DFT results

amorphous InGaZnO₄ with a low mass density of 4.75 g cm⁻³, In atom (neighbours O at 2.07, 2.08, 2.09 and 2.15 Å; nearest metal Ga at 3.12 Å; 2.27 Å from the defect) at an O vacancy (charge +1; the missing O was bonded to 3 In; nearest metals In at 2.0 Å, In at 2.3 Å, In at 2.4 Å, Ga at 3.3 Å and Ga at 3.7 Å) by LAK on r²SCAN geometries (remark: a learned potential made the glass; this form is never the stable one in HSE06) -> site-projected s spin magnetisation (PAW sphere) 0.018 electrons, spin-up minus spin-down p occupancy of the atom's PAW sphere 0.021 electrons, on-site d spin population (PAW sphere) 0.011 electrons